Formula  Symmetry  Case  Method  Remark  Result
tetragonal (P42/nmc) phase of HfO2 with cation-site La on 3.12% of cation sites and anion-site F on 1.56% of anion sites  -  zero pressure, one Hf31LaO63F SQS  r2SCAN  the same calculation in r2SCAN+rVV10 missed its lab check; the tetragonal cell is distorted, and is tetragonal only on average  tr(ε^S)/3 (static, relative) 44.2; minimum principal static dielectric constant (clamped, constant strain) 18.3; intermediate principal static dielectric constant at constant strain 53.0; maximum principal static dielectric constant, strain-clamped 61.4
h-BN monolayer, free-standing, with a 21.8° tilt grain boundary of 5- and 7-membered rings with like-atom N-N bonds, and one Ir atom  -  -  RPBE on r2SCAN+rVV10 geometries  not checked against measurements; the highest hop lies on one face, not in the crossing  barrier to cross the sheet from its most stable binding site 2.13 eV
m-hafnia  -  N at an interstitial site, spin-polarized, total moment 1 μB at charge state 0 and 0 μB at charge state -1  HISS  such barriers missed their lab check, and real ones can be far lower  classical electron capture barrier at charge 0 from the configuration coordinate diagram 0.55 eV; Marcus barrier for conduction-band electron capture by the 0 charge state 0.32 eV
gaseous CHF=CH  -  name: 2-fluorovinyl radical  PBE0-D3(BJ)//ωB97X-D3(BJ)  this method's mean absolute error is over its lab check's limit  adiabatic electron affinity (AEA) 1.39 eV
Ni2Si  Pnma  Ni on Si's site paired with one Si vacancy  RPBE  not checked against measurements  binding energy Eb for Si vacancy and Ni on Si's site (energy cost of separating the pair) -0.02 eV
wurtzite-structure Al0.75Sc0.25N with 16.7% of its cation sites occupied by La  -  zero pressure, one Al28Sc12La8N48 SQS  HSE06  -  ε11^S (static, ⊥ c) 12.22; static relative permittivity εr along c at constant strain 15.68
missing O atom with F added, near the boundary of amorphous SiO2 on amorphous InGaZnO4 (model 2)  -  depth in a-InGaZnO4 = 3.4 Å, relative to interface 2  HSE06  one site in one model; includes a wider rearrangement of the stack; a lower structure may be missing; not checked against measurements  passivation reaction energy at the midgap Fermi level of amorphous InGaZnO4, chemical potential set by F2 molecules (negative if exothermic) -3.86 eV; defect passivation energy using HF precursor, 1/2 H2 released, mid-gap Fermi level of amorphous InGaZnO4 (negative = energy released) -0.95 eV
zinc-blende gallium(III) arsenide  No. 216  H at an interstitial site, charge -1, C3v symmetry, atom: the defect's H, with 1 Ga as neighbours  r2SCAN  -  single-atom spring constant k_max along the stiffest direction with all other atoms clamped 8.40 eV/Å²; intermediate principal value of the onsite force-constant tensor Φii (all other atoms clamped) 2.11 eV/Å²; smallest eigenvalue of the on-site force-constant matrix with all other atoms held fixed 2.10 eV/Å²; EZP(H) − EZP(D) in the harmonic approximation 54 meV